Simulation summary

[PBE] monoclinic AuCr2MnO4 in C2/m: ρ = 7.331 g/cc, ⟨d_NN⟩ = 1.993 Å, a = 12.19 Å, b-axis lattice constant = 3.037 Å, lattice parameter c = 5.192 Å, conventional unit-cell parameter β = 98.14 °
[r2SCAN] trigonal In3Al3N4P2 in P3m1: ρ = 4.663 g/cc, ⟨d_NN⟩ = 2.091 Å, a = 3.578 Å, lattice parameter c = 17.46 Å, average nearest-neighbor distance at the 4-coordinate P site = 2.317 Å